Calculated properties

RuSi$_{15}$B$_8$P$_8$ [C2] / HSE06 / calculated band-gap energy: 1.2 eV
Co10SnGe2O16 [R-3m] / r2SCAN+U / calculated band-gap energy: 2.4 eV
Li$_3$NbO$_4$ [I$\bar{4}$3m] / r2SCAN / incompressibility: 104 GPa
CaNi$_2$SiP [P4/nmm], (1 0 3) surface plane, without spin polarization / r2SCAN / E$_{vac}$ − E$_F$: 3.9 eV
monoclinic Li$_2$TiO$_3$ / r2SCAN / net magnetic moment μ: 0.0 μB per atom
Gd$_{12}$Nb$_3$PO$_{28}$ [C2/m] / HSE06 / calculated E$_g$^SOC: 4.16 eV
Pb$_3$Ti$_2$O$_7$ [I4/mmm] / a search for surface states (r2SCAN) / calculated band gap of the surface at the semilocal level: 1.82 eV
La$_4$Ni$_3$Au [Pmm2] / r2SCAN / net magnetic moment μ: 0.0 μB per atom